Computed values

When tetragonal zircon BiVO$_4$ (No. 141) is calculated with r2SCAN meta-GGA, the directionally averaged hole effective mass (harmonic mean) is 0.770 m_0.
When monoclinic BaMnAs$_2$O$_8$ (No. 12) is calculated with vdW-DF-cx, the maximum site-projected spin moment is 2.632 μB.